Compound	Symmetry	System	Theory	Remark	Surface formation energy [J/m^2]
Ni3Si4	R-3m	(11-20) surface, 9.0 Å film	hybrid DFT (HSE06)	doubtful: it includes the strain energy of another functional's geometry	1.71
Nb$_2$Ti$_3$C$_5$	C2/m, #12	(100) surface, film 13.3 angstroms in thickness	r2SCAN+SOC	-	3.85